Simulation summary

V$_{3}$Mo$_{6}$Cr$_{2}$ (space group C2/m, #12); DFT-r2SCAN; atomic volume: 14.5 Å^3/atom
RbKPbS$_{2}$ (space group C2/m, #12); r²SCAN+rVV10; atomic volume: 37.6 Å^3/atom
CsAcSnS$_{3}$ (space group P2$_{1}$/m, #11); r²SCAN+rVV10; atomic volume: 35.5 Å^3/atom
Ag$_{3}$Pd$_{3}$RhO$_{8}$ (space group P$\bar{1}$, #2); DFT-r2SCAN; atomic volume: 13.9 Å^3/atom
TlIrIO$_{6}$ (space group P312, #149); DFT-r2SCAN; atomic volume: 16.3 Å^3/atom
LaGd$_{3}$V$_{4}$O$_{16}$ (space group C222, #21); DFT-r2SCAN; atomic volume: 14.1 Å^3/atom
NaV(NH$_{3}$)O$_{3}$ (space group P6$_{3}$, #173); DFT-r2SCAN; atomic volume: 10.6 Å^3/atom
Mg$_{3}$(AsO$_{4}$)$_{2}$ (space group P2$_{1}$/c, #14); DFT-r2SCAN; atomic volume: 13.2 Å^3/atom
MgRhPuO$_{6}$ (space group P$\bar{3}$1c, #163); r²SCAN+U; atomic volume: 11.6 Å^3/atom
Bi$_{2}$ZnS$_{4}$ (space group Fd$\bar{3}$m, #227); r²SCAN+rVV10; atomic volume: 24.7 Å^3/atom
Ti2FeCoSb2 (space group P-4m2); DFT-r2SCAN; atomic volume: 17.2 Å^3/atom
Na$_{2}$HgNiF$_{7}$ (space group Imma, #74); r²SCAN+U; atomic volume: 13.1 Å^3/atom